Compound, Case, Functional, Remark, ¹⁷O quadrupole coupling C_Q (eQV_zz/h) [MHz]
amorphous oxide with a metal composition of In:Ga:Zn = 2:1:1, "O atom (bonded to 1 In, 1 Ga and 1 Zn at 1.83 to 2.11 Å), quenched sample no. 7, free of defects", LAK on r²SCAN geometries, such values missed their lab check; a learned potential made the glass, 2.67